Computed values

[r2SCAN+rVV10] OH-terminated amorphous SiO₂ (4.1 OH nm⁻²), reaction O-H* + (O)2Zr(NEtMe)2* → (O)3Zr(NEtMe)* + HNEtMe (later ligand exchange; following O-H* + Zr(NEtMe)4 → O-Zr(NEtMe)3* + HNEtMe and then O-H* + O-Zr(NEtMe)3* → (O)2Zr(NEtMe)2* + HNEtMe; the grafted Zr is bonded to two O of the surface), cell area 1.45 nm² (remark: may be largely strain; one patch of a glass that a learned potential made): new Zr-O bond length in the product = 2.00 Å
[PBEsol on HSE06 geometries] cubic yttrium oxide (space group Ia3̄), scandium at the yttrium position, charge +1, spin 1/2, on the Y site with 6 O at a mean 2.28 Å, about C1 symmetry, nucleus: Sc with 6 O at 2.07 to 2.29 Å, part of the defect, 2.29 Å from the atom with the most spin: ∫(ρ↑ − ρ↓) dV over the atom's Voronoi cell = -0.008 electrons
[r2SCAN+rVV10] aminated monoclinic HfO2(001), with 3.8 bridging NH2 and 3.8 bridging OH per nm², surface N atom (bonded to 2 H and Hf, and to O of the adsorbate; 0.6 Å above the adsorbate-free surface's top heavy atom) beside adsorbed atomic O, coverage 0.95 per nm² (remark: the surface is metastable, as it has a lower form; at best metastable, as a reacted form is lower; a bond of the surface opens): internuclear distance of the nitrogen-hydrogen bond = 1.02 Å, internuclear distance of the nitrogen-hafnium bond = 2.24 Å, length of the N-O bond to the adsorbed species = 1.43 Å
[ωB97M-V//r2SCAN+rVV10] BaF₂(111) slab, reaction Ba(HCOO)* + F* → Ba vacancy + BaF(HCOO)(g) at a top Ba atom (originally bonded to 7 F), 1.48 nm² supercell (remark: not checked against measurements): desorption energy of the volatile etch product = 5.71 eV
[r2SCAN on r2SCAN+rVV10 geometries] a-ZrSiO₄, one H2 molecule (remark: not checked against measurements; a learned potential made the glass): median E_a for permeation (highest transition state on the easiest route through the glass vs. the free gas, n = 5 cells) = 1.03 eV, migration barrier from the lowest-energy site to the highest saddle point on the most favorable path through the glass, median across 5 simulation cells = 1.06 eV
[rev-vdW-DF2] the reaction CH3* → CH2* + H* on Si-terminated CoSi2(111) precovered with 5.4 CH3 per nm², 1.12 nm² cell (remark: this method missed its lab check on clean surfaces' barriers; the surface itself rearranges; the layer rearranges into a lower form than its reference; counts from the reactant's rearranged layer): barrier height from the adsorbed reactant to the transition state = 1.07 eV
[DD-PBE0 on HSE06 geometries] monoclinic ZrO2 (space group P21/c), C on O's site next to Sc on Zr's site, charge +1, spin 1, on the O site with 3 Zr at a mean 2.09 Å, about C1 symmetry, nucleus: O with 4 Zr at 2.12 to 2.33 Å, 2.59 Å from the atom with the most spin: Fermi contact hyperfine coupling a_iso of ¹⁷O = -11.1 MHz, ¹⁷O dipolar hyperfine coupling T (A∥ = a_iso + 2T) = -2.78 MHz, eQV_zz/h at the ¹⁷O nucleus = -0.94 MHz, ∫(ρ↑ − ρ↓) dV over the atom's Voronoi cell = 0.040 electrons
[HSE06 on r2SCAN geometries] silicon (space group Fd3̄m), Si-site V at a perfect (undissociated) screw dislocation, Burgers vector 1/2⟨110⟩, line along ⟨110⟩, core structure: glide set, reconstructed with a double period, one defect per 15.4 Å of line (remark: the same calculation in r2SCAN missed its lab check): binding energy to the dislocation in charge state -1 (positive = attractive) = 1.01 eV, binding energy to the dislocation in charge state 0 (positive = attractive) = 1.15 eV
[LAK on r2SCAN geometries] amorphous 2:1:3 indium-gallium-zinc oxide, O atom (bonded to 1 In, 2 Ga and 1 Zn; to 2 Ga and 1 Zn without the defect; 3.96 Å from the defect) at an O vacancy holding two H (charge +2; as one H on metal and a hydroxyl; the missing O was bonded to 3 In and 1 Zn; nearest metals In at 2.0 Å, Zn at 2.3 Å, In at 2.4 Å, In at 2.8 Å and Zn at 2.8 Å) (remark: such values missed their lab check; a learned potential made the glass): C_Q(¹⁷O) = 2.61 MHz
[HSE06] Al₇BN₈ (space group Cm), lithium in an interstitial position, ordered alloy: closest lithium–nitrogen distance, charge state +1 = 1.83 Å, closest lithium–nitrogen distance, charge state 0 = 1.81 Å
[r2SCAN] amorphous In-Ga-Zn oxide (In:Ga:Zn = 3:1:1), 11 O atoms (those within 4 Å of the defect) at an O vacancy (charge +2; the missing O was bonded to 3 In and 1 Zn; nearest metals In at 2.5 Å, In at 2.6 Å, Zn at 2.7 Å, In at 2.9 Å and In at 3.4 Å) (remark: not checked against measurements; a learned potential made the glass; without the cell's charged background, about 0.2 eV higher per unit of positive charge): mean initial-state ΔE_B(O 1s) relative to the same atoms with no defect = 0.35 eV
[G0W0@ωB97X-D3(BJ)//ωB97X-D3(BJ)] gaseous GaMe2(iPr), name: isopropyldimethylgallium (remark: not checked against measurements): electron binding energy of occupied level 2, numbered downward from the highest with degenerate levels taken together = 9.8 eV, electron binding energy of occupied level 3, numbered downward from the highest with degenerate levels taken together = 11.9 eV, electron binding energy of occupied level 4, numbered downward from the highest with degenerate levels taken together = 12.0 eV, electron binding energy of occupied level 5, numbered downward from the highest with degenerate levels taken together = 13.1 eV, electron binding energy of occupied level 6, numbered downward from the highest with degenerate levels taken together = 13.5 eV, electron binding energy of occupied level 7, numbered downward from the highest with degenerate levels taken together = 13.9 eV
[PBEsol on r2SCAN geometries] Al₃Ru₂ (space group I4/mmm), vacancy-mediated migration of copper, substitutional on the Ru site, paired with a Ru vacancy, chemical potentials limited by the elemental phases or spontaneous vacancy formation, competing compounds neglected (remark: the same calculation in r2SCAN missed its lab check; an upper bound; diffusion in real samples may be far faster): E_a for diffusion, equilibrium c_v, Ru-rich = 5.39 eV, E_a for diffusion, equilibrium c_v, Al-rich = 3.72 eV
[r2SCAN+rVV10] InMe3 adsorbed on β-Si3N4(10-10) with 4.5 NH2 and 4.5 NH per nm², adsorbed as the whole molecule, 0.76 per square nanometre (remark: not checked against measurements): E_ad (negative values indicate attraction to the surface) = -1.27 eV
[r2SCAN] P-doped β-Ga₂O₃ (C2/m, 8.33% of Ga sites substituted, 3.2×10²¹ cm⁻³), dopants neutral and periodically repeated, 4-fold coordinated by O, cell held at the undoped r2SCAN lattice, Wyckoff site symmetry m (remark: not checked against measurements; another form is close in energy, and other methods may prefer it): a-axis strain for a fully relaxed cell = 1.303 %, lattice strain along b if the cell were freed = -0.838 %, dopant-induced linear strain perpendicular to a and b, cell relaxed = 0.215 %, relative change in lattice parameter per unit dopant concentration = 0.71 Å3, calculated E_g(strained) − E_g(unstrained) for the dopant-induced lattice strain alone = -0.060 eV
[HSE06] HfZrO4 (space group Pc), Al on Hf's site next to Ta on Hf's site, polar orthorhombic phase, Hf and Zr in alternate (001) planes, charge +1, spin 1/2, about C1 symmetry, nucleus: Ta with 7 O at 1.92 to 2.28 Å, part of the defect, 4.18 Å from the atom with the most spin (remark: transition-metal guests' couplings missed their lab check; the PAW potential made test molecules' isotropic parts too large; the isotropic part lacks core polarization; in a test radical the isotropic part was over 25% off the all-electron value): isotropic hyperfine coupling constant of ¹⁸¹Ta = -0.09 MHz
[rev-vdW-DF2 with spin-orbit coupling] 6-layer stack of BN in Ab Bc Ab Ca Bc Ca stacking, stacking notation starts at the bottom, capitals mark anions (remark: not checked against measurements): difference in mean electrostatic potential at the atomic sites (layer 2 minus layer 1, counted from the bottom) = 157.2 mV, difference in mean electrostatic potential at the atomic sites (layer 3 minus layer 2, counted from the bottom) = -134.0 mV, difference in mean electrostatic potential at the atomic sites (layer 4 minus layer 3, counted from the bottom) = -141.9 mV, difference in mean electrostatic potential at the atomic sites (layer 5 minus layer 4, counted from the bottom) = -138.0 mV, difference in mean electrostatic potential at the atomic sites (layer 6 minus layer 5, counted from the bottom) = 102.9 mV
[PBEsol on HSE06 geometries] 4H-silicon carbide, ruthenium at the silicon position, 4H polytype, charge +1, spin 1/2, on the hexagonal site of Si, about C1 symmetry, nucleus: Ru with 4 C at 1.95 to 1.97 Å, part of the defect and with the most spin (remark: sensitive to the k-mesh): ∫(ρ↑ − ρ↓) dV over the atom's Voronoi cell = 0.565 electrons
[PBEsol] Ti-doped polar orthorhombic HfO₂ (Pca2₁) with Ti on 6.25% of cation sites, 0% biaxially strained (001) film, disorder represented by a single Hf₃₀Ti₂O₆₄ SQS, concerted polarization flip via Pbcm as the oxygens pass between cations from one side of their plane to the other (remark: the same calculation in r2SCAN+rVV10 missed its lab check; real films switch at far lower fields): homogeneous-switching coercive field from the path's steepest slope, forward = 17.4 MV/cm, backward-switching intrinsic E_c, from the steepest gradient of the energy–polarization path = 17.4 MV/cm
[optB88-vdW//rev-vdW-DF2] COOH adsorbed on Mo(321) precovered with 9.0 CO per nm², 1.11 nm² cell (remark: the same calculation in rev-vdW-DF2 missed its lab check on clean surfaces; the layer rearranges into a higher form than its reference, and a lower one may exist; the layer has a lower arrangement that the search missed; the search may have missed a lower arrangement of the layer): formation energy referenced to gas-phase H₂O, CH₄ and H₂ = 0.72 eV, adsorption energy difference from the bare surface (positive if weaker) = 0.41 eV
[r2SCAN on r2SCAN+rVV10 geometries] clean Au(111), Cl atom (in Cl4Mo; bonded to Mo; Cl-Mo 2.25 Å) of the adsorbed product of the step MoCl5 → MoCl4* + Cl*, adsorption density 0.86 nm⁻² (remark: the real surface's full reconstruction is left out; the product may have lower forms): net Bader charge of the chlorine atom in the ground state = -0.46 e, final-state partial charge on Cl from Bader analysis, including the charge of the core hole = 0.04 e, Bader electrons gained by the adsorbate upon core-hole creation (overestimates the charge transfer) = 0.84
[RPBE//r2SCAN+rVV10] CuCl(110) slab, reaction Cu* + Cl* + 2 NMe3(g) → Cu vacancy + CuCl(NMe3)2(g) at a top Cu atom (originally bonded to 3 Cl), 1.60 nm² supercell (remark: not checked against measurements; the whole slab distorted, so it may not be the real surface): overall reaction energy per atom removed = 0.24 eV
[optB88-vdW on rev-vdW-DF2 geometries] unmodified ZrN (100) surface, ordered monolayer of the thiol C8H18S (R-SH → RS* + ½ H2, R = octyl), coverage 4.77 molecules nm⁻², 1 per surface cell (remark: this kind of calculation missed its lab check; such changes were mostly too negative; noisy by about 0.05 eV): ΔΦ = 0.94 eV
[PBEsol on HSE06 geometries] gallium phosphide, manganese at the gallium position, charge 0, spin 2, about C3v symmetry, nucleus: P with 4 Ga at 2.35 to 2.36 Å, 5.95 Å from the atom with the most spin, mean of 6 alike (remark: the isotropic part lacks core polarization; in a test radical the isotropic part was over 25% off the all-electron value): A_iso(³¹P) = 7.47 MHz, ³¹P dipolar HFC A_dip (A∥ = A_iso + 2A_dip) = 0.92 MHz